| compound | space group | theory | remark | energy of mixing from Pd6BiAs and Pd6SnAs in the R-3m structure [meV/atom] |
|---|---|---|---|---|
| Pd12SnBiAs2 | P2/m | BLYP | doubtful: it includes the strain energy of another functional's geometry | 4.878 |